{"formula": "*NH₂ → *NH + *H over Rh(111)", "xc": "RPBE//rev-vdW-DF2", "remark": "not checked against measurements", "reaction energy with each species adsorbed separately [eV]": -0.19}
{"formula": "amorphous HfO₂ with 6.7 OH/nm²", "case": "reaction MoCl5 → MoCl4* + Cl* at a full inhibitor layer of ethanol (bound by EtOH + OH* → C2H5O* + H2O; 5.9 per nm²), less one molecule per cell,, 1.19 nm² cell", "xc": "r²SCAN+rVV10", "remark": "not checked against measurements; in the adsorbed product the ligand only bridges to the surface; one patch of a glass that a learned potential made; other bonds change too", "final-state energy with products adsorbed, relative to reactants at infinite separation [eV]": -0.67}
{"formula": "clean Si(001)-(2×1)", "case": "reaction SiH3CH3(g) → SiH2CH3* + H* (dissociative adsorption) at neighbouring atoms of two dimers in one row (bare Si and bare Si), 2.36 nm² cell", "xc": "rev-vdW-DF2//r²SCAN+rVV10", "remark": "not checked against measurements; a state with two lone dangling bonds may have a lower, spin-polarized form", "reaction energy ΔE, separated reactants → product [eV]": -1.79}
{"formula": "the reaction C2H5* + O* → CH3CH* + OH* on Ru(10-11)", "xc": "rev-vdW-DF2", "remark": "not checked against measurements", "reaction energy with each species adsorbed separately [eV]": 0.09}
{"formula": "CF₂C(O)CC(CF₃)O(a) → CF₃C(O)CCO(a) + CF₂(a) on the iridium (211) surface", "xc": "RPBE//rev-vdW-DF2", "remark": "not checked against measurements", "reaction energy with each species adsorbed separately [eV]": -0.52}
{"formula": "organosilicate glass (SiCOH) with one methyl group to three Si (modelled as Si30C10O55H30)", "case": "reaction Si-CH3 + HCl → Si-Cl + CH4 of one molecule with one Si-CH3 bond, at one 1.84 Å bond picked for a low transition state, with the attacked Si bonded to 3 O and 1 C, and the leaving C to 3 H and 1 Si at angles of 110°, 111° and 112° to the bond", "xc": "r²SCAN+rVV10", "remark": "this method missed its lab check on reaction energies; the glass is a bond-switching model", "final-state energy relative to the free reactant molecule and pristine glass (by-product in the gas phase, negative if exoergic) [eV]": -1.03}
{"formula": "amorphous Si₃N₄, surface groups: 4.3 NH₂/nm² + 4.3 NH/nm²", "case": "reaction N-H* + WOCl4 → N-WCl4(OH)*, 1.16 nm² cell", "xc": "r²SCAN+rVV10", "remark": "not checked against measurements; its edge-sharing tetrahedra may be unusually reactive; one patch of a glass that a learned potential made; other bonds change too; the slab has a lower form", "reaction energy with the products still adsorbed and the surface annealed, referenced to the separated reactants [eV]": -1.55}
{"formula": "Ta(HI)(NH)I* → Ta(NH)I* + HI* on TaN(101̄1) (ε phase, N-term.)", "xc": "RPBE//rev-vdW-DF2", "remark": "this method puts whole depositions too far uphill", "reaction energy with each species adsorbed separately [eV]": -0.40}